Computed values

Rb5AgO2(CO3) in Pmm2, orthorhombic
functional: r²SCAN
E_form: -1.41 eV atom⁻¹

CsNdO2 in P63/mmc, hexagonal
functional: r2SCAN+rVV10
E_form: -2.84 eV atom⁻¹

NaMn5O8 in Cm, monoclinic
functional: r²SCAN
E_form: -2.04 eV atom⁻¹

Mn3Co7Ni2Ge4 in R-3m, rhombohedral
functional: r²SCAN
E_form: -0.23 eV atom⁻¹

SrCN2 (strontium cyanamide) in I4/mcm, tetragonal
functional: HSEsol
E_form: -0.87 eV atom⁻¹
measured: SrCN2 (phase not stated): formation enthalpy -72.5 kcal/mol (298 K)

LiGaH4 (lithium tetrahydridogallate) in I-4, tetragonal
functional: r²SCAN
E_form: -0.14 eV atom⁻¹

SrCeN2 in R3m, rhombohedral
functional: r²SCAN
E_form: -1.32 eV atom⁻¹

LaTb3O6 in R3
functional: r²SCAN
E_form: -3.78 eV atom⁻¹